First-principles data

KTlCr2F6 in Fm-3m, #225, +1% biaxial strain in the (001) plane | GGA-PBEsol | calculated band gap E_g 0.00 eV
In2O in Pn-3m, on the lattice of Hg2O | r²SCAN | calculated band gap E_g 0.00 eV
Hf2TiP2O in I4/mmm | r²SCAN | calculated band gap E_g 0.00 eV
NaBaZrBiO6 in F-43m, #216, +1% biaxial strain in the (001) plane, other dimensions held | HSE06@PBE | calculated band gap E_g 2.93 eV
MgCdPb2O4 in P4mm, #99 | HSE | calculated band gap E_g 2.34 eV
cristobalite-type BPO4 in I-4, #82 | GW (G0W0 from LDA) | calculated band gap E_g 10.34 eV
CeNiSn in Pnma, #62, started as Pna21 | LAK | calculated band gap E_g 0.00 eV
WSTe in P6_3mc, #186, P3m1 order with 40% unlike pairs | HSE | calculated band gap E_g 0.93 eV
Nb3MoS7Se in P3m1, +0.5% biaxial strain in the (0001) plane | LDA | calculated band gap E_g 0.00 eV
LiBeAs in P4/nmm, #129 | GW (G0W0 from PBE) | calculated band gap E_g 1.62 eV
TiNiAl2 in Pmc2_1, #26 | r²SCAN | calculated band gap E_g 0.00 eV
ordered Si0.5Ge0.375Sn0.125 in Pm, #6, -1% biaxial strain in the (001) plane | HSE | calculated band gap E_g 0.39 eV